- trigonal LiIrS2 (space group P-3m1, #164): DFT-PBEsol (remark: doubtful) mean electron mass 0.42 electron masses
- InAlPAs (space group P3m1), -3% uniaxial strain along [1-100]: MGGAC mean electron mass 0.41 electron masses
- orthorhombic Zn4SSe3 (space group Amm2, #38), under uniaxial strain of -1.5% in the [010] direction: LMBJ mean electron mass 0.22 electron masses
- monoclinic Al4B2N4AsP (space group Cm, #8): r2SCAN+D3(BJ)-ATM mean electron mass 0.32 electron masses
- tetragonal Al2Te3 (space group I41md, #109): DFT-PBEsol mean electron mass 0.36 electron masses
- perovskite CdTiO3 (space group Pnma, #62): DFT-PBEsol (remark: doubtful) mean electron mass 0.81 electron masses
- CO2-III (space group Cmce), at 1 GPa: rVV10 mean electron mass 0.72 electron masses
- rhombohedral In2ZrI6 (space group R-3, #148): LAK mean electron mass 1.49 electron masses
- monoclinic NaBiSn2O6 (space group C2/m, #12): DFT-r2SCAN mean electron mass 0.63 electron masses
- triclinic PN2Cl5 (space group P1, #1): rev-vdW-DF2 (remark: doubtful) mean electron mass 2.89 electron masses
- C6H6AlIO2 (space group P-1): vdW-DF2 (remark: doubtful) mean electron mass 4.05 electron masses
- tetragonal KGaSe2 (space group I-42d, #122), cell parameters taken from KInSe2: MS2 mean electron mass 0.36 electron masses
- rhombohedral RbIF6 (space group R-3m, #166): DFT-HSE06 mean electron mass 2.36 electron masses
- trigonal InAl5N6 (space group P3m1, #156): DFT-r2SCAN mean electron mass 0.43 electron masses
- triclinic C10H5Cl2NO2 (space group P-1, #2), at 3 gigapascals: mBJ (remark: doubtful) mean electron mass 6.26 electron masses
- rhombohedral Mg3SnSe2Te2 (space group R3m, #160), +2.4% (11-20) biaxial strain, out-of-plane dimension fixed: DFT-PBEsol mean electron mass 0.24 electron masses
- vacancy-ordered double perovskite Cs2PtCl6 (space group Fm-3m), +0.8% uniaxial strain along [110]: DFT-HSE06 (remark: doubtful) mean electron mass 0.80 electron masses
- Al5PSb4 (space group R3m), +1.5% biaxial strain in the (0001) plane, other dimensions held: DFT-HSE06 mean electron mass 0.17 electron masses
- ferrocene (C10H10Fe) (space group P21/c, #14), at 3 gigapascals: rVV10 mean electron mass 2.95 electron masses
- monoclinic SrMoO4 (space group C2/c, #15), cell parameters taken from HgMoO4: DFT-r2SCAN mean electron mass 1.66 electron masses
- Cl (space group I-43m): DFT (LDA) mean electron mass 0.50 electron masses
- monoclinic C2I4O2Pt2 (space group C2/c, #15), -2.25% (001) biaxial strain, out-of-plane dimension fixed: DFT-r2SCAN (remark: doubtful) mean electron mass 1.63 electron masses
- orthorhombic HgMgSeTe (space group Pmn21, #31): LMBJ mean electron mass 0.17 electron masses
- rhombohedral Pb2Zn2S3Se (space group R3m, #160): DFT-r2SCAN (remark: doubtful: the gap is so narrow that the bands may be inverted) mean electron mass 0.22 electron masses